{"formula": "Ge_Si in NiSi2(111) (Si termination, depth 4.6 Å)", "xc": "r²SCAN+rVV10 on rescaled rev-vdW-DF2 geometries", "remark": "the same calculation in rev-vdW-DF2 missed its lab check on pure metals", "reaction energy ΔE for host + Ge(s) → Ge-substituted host + Si(s) [eV]": 0.53}
{"formula": "N vacancy in a stack of orthorhombic Hf0.5Zr0.5O2 between TiN(111) electrodes with 5.6 more O per nm²", "case": "electrode side of interface 1, 3.5 Å from the interface, 6 Ti neighbours, 6.3×10¹³ /cm²", "xc": "HSE06", "remark": "one site in one model; run without spin; not checked against measurements", "E_f at the electrode's EF (N2 molecule reference) [eV]": 2.66}
{"formula": "monoclinic HfO2", "case": "Bi_Hf defect, spin magnetic moments of 0 and 1 μB in charge states +1 and 0, respectively", "xc": "HSE06", "remark": "one charge is never the lowest (negative U)", "configuration coordinate displacement ΔQ for the +1/0 transition [amu^½ Å]": 1.58, "ΔR_max between charge states +1 and 0 [Å]": 0.13}
{"formula": "fcc Rh Σ3(111)[1-10] symmetrical tilt grain boundary with C solute", "case": "Γ = 1/0.75 atoms/nm²", "xc": "PBEsol", "remark": "only its sign in r2SCAN was checked against measurements", "Δ(2γ_int) per solute atom in the Rice-Wang model, solute at its most stable site on either fracture surface (negative = embrittling) [eV]": -0.65}
{"formula": "Ni6/Co(0001)", "case": "no chemical reaction with the support", "xc": "r²SCAN+rVV10", "remark": "this method missed its lab check", "energy of the heaped or upright form less the flat-lying form [eV]": 1.38}
{"formula": "α-Al2O3", "sg": "R-3c, #167", "case": "Fe_i defect, charge +1, spin 3/2, about Ci symmetry, nucleus: Al with 6 O at 1.83 to 2.03 Å, 2.82 Å from the atom with the most spin, mean of 2 alike", "xc": "PBEsol on HSE06 geometries", "aluminum-27 nuclear quadrupole coupling eQV_zz/h [MHz]": 1.81, "site spin magnetisation (Voronoi-cell integration) [electrons]": 0.000}
{"formula": "gas-phase dissociative ionization e⁻ + Si(O)MeF → SiOF⁺ + CH3 + 2 e⁻", "xc": "r²SCAN-D4//ωB97X-D3(BJ)", "remark": "not checked against measurements", "thermochemical threshold at 0 K [eV]": 13.71}
{"formula": "AlN", "sg": "P63mc, #186", "case": "WZ, uniaxial strain ⊥ (0001), laterally clamped", "xc": "r²SCAN", "σ_true at 16.5% tensile strain [GPa]": 41.1, "σ_true at 18% tensile strain [GPa]": 39.6}
{"formula": "the reaction SiClI* → SiCl* + I* on Si-terminated C54-TiSi2(111)", "xc": "harmonic transition-state theory on r²SCAN+rVV10//rev-vdW-DF2", "remark": "the same calculation in rev-vdW-DF2 missed its lab check on barriers", "log10 of the forward rate constant in s⁻¹ at 200 °C": 6.8, "log10 of the forward rate constant in s⁻¹ at 300 °C": 7.8, "log10 of the forward rate constant in s⁻¹ at 400 °C": 8.6, "log10 of the reverse rate coefficient in s⁻¹ per surface site at 300 °C, for unit coverages of the reacting species": 7.1}
{"formula": "tetragonal (P42/nmc) HfO2 co-doped with Al on 12.5% and Ce on 6.25% of the cation sites, with compensating vacancies on 3.12% of the O sites", "case": "0 GPa, Hf26Al4Ce2O62 quasirandom supercell, single configuration", "xc": "HSE06 on r²SCAN+rVV10 geometries", "remark": "not checked against measurements; the tetragonal cell is distorted, and is tetragonal only on average", "calculated bandgap energy (counting any defect levels) [eV]": 3.75}
{"formula": "elementary step *SiI → *I + *Si on the Si-terminated tetragonal MoSi2(112) surface", "xc": "harmonic transition-state theory on rev-vdW-DF2", "remark": "this method missed its lab check on barriers; the surface itself rearranges", "log10 of the forward rate constant in s⁻¹ at 200 °C": 11.3, "log10 of the forward rate constant in s⁻¹ at 300 °C": 11.5, "log10 of the forward rate constant in s⁻¹ at 400 °C": 11.5}
{"formula": "In-Ga-O in the amorphous phase (In:Ga at. ratio 3:1)", "case": "O atom (neighbours Ga at 1.79 Å (which has 4 O), In at 2.08 Å (5 O), In at 2.12 Å (6 O)), quenched sample no. 2, free of defects, convolved with a 1 eV broadening function, energies calibrated on the observed peak of ZnO", "xc": "r²SCAN with a full core hole", "remark": "such values missed their lab check; a learned potential made the glass", "O K-edge absorption onset at a cross section of 0.25 Mb [eV]": 532.09, "O K-edge XAS centroid (528–548 eV) [eV]": 538.62, "energy of the 1st of 4 peaks in the oxygen K-edge X-ray absorption spectrum [eV]": 533.9, "position of the 2nd of 4 oxygen K-edge absorption peaks [eV]": 537.4, "energy of the 3rd of 4 absorption maxima at the oxygen K edge [eV]": 540.3, "location of the 4th of 4 maxima in the O K-edge absorption cross-section [eV]": 543.4}
{"formula": "Mo(NH)(CO)2 adsorbed on Mo/N-terminated β-Mo2N(001)", "xc": "r²SCAN+rVV10//rev-vdW-DF2", "remark": "the same calculation in rev-vdW-DF2 missed its lab check", "E_form (ref. Mo(s), CH4(g), H2O(g), NH3(g), H2(g)) [eV]": 2.36}
{"formula": "amorphous InGaZnO4 (cooled at 270 K/ps)", "case": "O atom (of those within 4 Å) whose 1s level changes most at an O vacancy holding two H (charge 0)", "xc": "LAK ΔSCF on r²SCAN geometries", "remark": "not checked against measurements; a learned potential made the glass; some sites include a lasting rearrangement of the glass", "O 1s BE shift vs. the defect-free film's O mean (average of 8 sites) [eV]": 0.18, "ΔBE(O 1s) relative to the O mean in the defect-free film (min of 8 sites) [eV]": -0.79, "O 1s binding energy minus its mean over O atoms in the defect-free film, highest of 8 sites [eV]": 0.64, "1σ scatter in ΔEB(O 1s) over 8 sites [eV]": 0.48}
{"formula": "SiC", "sg": "F-43m, #216", "case": "substitutional Sn solute on the Si site at a coherent (111) twin boundary, rotational twin, charge state 0", "xc": "PBEsol on r²SCAN geometries", "remark": "not checked against measurements", "E_seg at the site nearest the fault plane, negative for binding [eV]": -0.040}
{"formula": "a-Si3N4 with an areal density of 4.3 per nm² for NH2 and 4.3 per nm² for NH", "case": "reaction [C5H7O2]* + RuCpEt(CO)2 → [C5H7O2]Ru(C5H5)Et(CO)* + CO (RuCpEt(CO)2 = dicarbonyl(cyclopentadienyl)(ethyl)ruthenium) at a full inhibitor layer of acetylacetone (enol) (bound by Hacac + NH2* → C5H7O2* + NH3; 3.4 per nm²), less one molecule per cell,, A = 1.16 nm², P = 10 Pa", "xc": "transition-state theory on r²SCAN+rVV10", "remark": "not checked against measurements; an unconfirmed saddle; its edge-sharing tetrahedra may be unusually reactive; one patch of a glass that a learned potential made; the slab has a lower form; with estimated vibrations", "log10 of the pre-exponential factor for the reaction from the adsorbed state in s⁻¹ at 250 °C": 11.4, "log10(k/s⁻¹) from the adsorbed state at 250 °C": -11.4}
{"formula": "Mo monomer on Ta(110) with a quarter of the first-layer atoms replaced by In", "xc": "r²SCAN+rVV10", "remark": "the added element's arrangement is assumed", "nearest-neighbour distance to Ta at the preferred adsorption site [Å]": 2.50, "vertical distance above the outermost atom of the clean surface, at the minimum-energy site [Å]": 1.26, "Bader charge at the most stable site [e]": -0.44, "Hirshfeld spin moment (absolute value) of the adsorbed atom at its global-minimum adsorption site [Bohr magnetons]": 0.00}
{"formula": "the reaction AlF* → Al* + F* on Al-terminated Al3Ti(110)", "xc": "harmonic transition-state theory on rev-vdW-DF2", "remark": "this method missed its lab check on barriers", "log10 of the forward rate constant in s⁻¹ at 200 °C": 5.0, "log10 of the forward rate constant in s⁻¹ at 300 °C": 6.3, "log10 of the forward rate constant in s⁻¹ at 400 °C": 7.2, "log10 of the reverse rate coefficient in s⁻¹ per surface site at 300 °C, for unit coverages of the reacting species": 9.6, "log10 of the reaction probability per gas-surface collision at 300 °C": 0.0}
{"formula": "Y-doped monoclinic Hf0.5Zr0.5O2 (P21/c) with Y on 6.25% of cation sites and charge-compensating vacancies on 1.56% of O sites", "case": "+1% biaxial strain relative to the polar phase's (001) plane, lowest-energy orientation for this phase, one Hf15Zr15Y2O63 SQS cell", "xc": "LDA", "remark": "not checked against measurements", "pseudocubic lattice parameter, shortest axis [Å]": 5.062, "pseudocubic lattice parameter bpc, with apc ≤ bpc ≤ cpc [Å]": 5.211, "long-axis lattice parameter of the pseudocubic cell [Å]": 5.259}
{"formula": "wurtzite GaN", "case": "Cr_Ga defect, charge 0, spin 3/2, about C1 symmetry, nucleus: N with 3 Ga at 1.95 Å and 1 Cr at 1.96 Å, 1.96 Å from the atom with the most spin", "xc": "DD-PBE0 on HSE06 geometries", "isotropic part of the nitrogen-14 hyperfine tensor [MHz]": -3.77, "nitrogen-14 anisotropic hyperfine parameter (A∥ − a)/2 [MHz]": -0.74, "¹⁴N quadrupole coupling constant e²qQ/h [MHz]": -0.30, "site spin magnetisation (Voronoi-cell integration) [electrons]": 0.002}
{"formula": "CCHCH(O)CHCCC(a) → CCHCH(O)CHCC(a) + C(a) on the ruthenium (10-11) surface", "xc": "rev-vdW-DF2", "transition-state C–C bond length for the bond being broken [Å]": 1.91, "imaginary frequency of the transition state (magnitude, rigid slab) [cm⁻¹]": 429, "net adsorbate charge at the transition state from Bader analysis [e]": -2.23, "zero-point energy contribution to the forward activation barrier [eV]": -0.05}
{"formula": "pristine Mo(110)", "case": "Si atom (in SiH; bonded to H, and to 4 Mo of the surface) of reacted SiH4 (split into SiH (on Mo) and 3 × H (on Mo)), coverage = 0.89/nm2", "xc": "RPBE ΔSCF on r²SCAN+rVV10 geometries", "remark": "not checked against measurements; other products may be lower", "work-function-corrected Si 2p3/2 binding energy shift vs. Si with 4 bonded H neighbours in SiH4 vapour (Φ of the adsorbate-free surface added) [eV]": -3.66}
{"formula": "reaction P(O)H2(g) + e⁻ → PH2⁺(g) + O⁻(g) + e⁻", "xc": "ωB97M-V//ωB97X-D3(BJ)", "remark": "not checked against measurements", "thermochemical threshold at 0 K [eV]": 12.83}
{"formula": "reaction cyclo[C(CCH2)CCHCHCH]* → cyclo[C(C)CCHCHCH]* + CH2* on Ni/Si-terminated NiSi(111)", "xc": "r²SCAN+rVV10//rev-vdW-DF2", "remark": "the same calculation in rev-vdW-DF2 missed its lab check; the barrier may be too low, as DFT didn't follow the whole path", "energy barrier for the surface reaction from the adsorbed initial state [eV]": 1.62}